Calculated properties

rhombohedral PtBaF (space group R-3m, #166)
functional: r2SCAN + SOC
remark: The undoped crystal's own electrons and holes change the coefficient by 10 μV/K or more up to 10¹⁹ per cm³ at 600 K and up to 10²⁰ at 900 K, and the second set's often at heavier doping and lower temperature too. Those values, of which some even have their sign reversed, hang on the gap, and on giving electrons and holes the same relaxation time. r2SCAN usually makes a gap too narrow. HSE06 gives these bands a gap of 0.75 eV
undoped Seebeck coefficient with scattering by density of states (300 K): -767 μV/K
undoped Seebeck coefficient with scattering by density of states (600 K): -372 μV/K
undoped Seebeck coefficient with scattering by density of states (900 K): -246 μV/K

Mg3MoN3 (space group Cmcm), at 300 K
functional: r²SCAN
lattice thermal conductivity: 9.4 W/(m K)
isotopically pure lattice thermal conductivity: 9.7 W/(m K)
lattice thermal conductivity in 100 nm grains: 5.5 W/(m K)
lattice thermal diffusivity: 3.5 mm²/s
isochoric heat capacity: 2.67 MJ/(m³ K)
heat capacity weighted anharmonic linewidth percent of frequency: 1.6